HISS predicts that tetragonal CsRbGeCl4 (I4mm, tetragonal) has a calculated band-gap energy of 2.61 eV.

DFT-PBEsol gives tetragonal BaMg4Ga2Si (P4/mmm, tetragonal) a calculated band-gap energy of 0.00 eV.